Simulation summary

When the (010) face of Cs$_2$Al$_2$P$_2$S (C2/m) (9.9 Å thick film) is calculated with HSE06, the surface formation energy is 0.41 J/m². We ran r²SCAN on Tl$_4$Cr$_2$F$_2$I$_5$Cl (C2/m) and found that its avg. NN distance (Cl) is 2.792 Å and its avg. NN distance (I) is 2.917 Å. When rhenium at the silicon position in stishovite (SiO$_2$) (1-in-16 replacement) is calculated with vdW-DF-cx, the total spin moment per cell is 1 μB and the maximum local spin moment is 0.655 μB. When the (110) surface of PuRu (Pm-3m) (11.7 Å film) is calculated with LDA (remark: doubtful), the magnetic moment is 2.17 Bohr magnetons per atom. We ran PET-OMat-S+D3(BJ) (machine-learned potential) on a neutral Hf vacancy in Hf3S5Te (P31m) (54-atom cell, from the pure elements) (remark: doubtful: the cell, or its vacuum, may be too small for this result) and found that its energy of formation is 6.63 eV. We ran r²SCAN on ZrPtNi$_3$Pd (R3m) and found that its Θ$_D$ (elastic) is 394.5 K. When TiCrAlC (P-6m2) is calculated with HSE06, the theoretical bandgap is 0.00 eV. When the (110) face of V$_3$W$_5$ (P4/mmm) (4.4 Å thick film) is calculated with r2SCAN+SOC (remark: doubtful: it includes the strain energy of another functional's geometry), the surface formation energy is 3.33 J/m².